Co2NiAu6Ga6 in #146 / PET-OMat-S (machine-learned potential) / enthalpy of formation: -0.10 eV per atom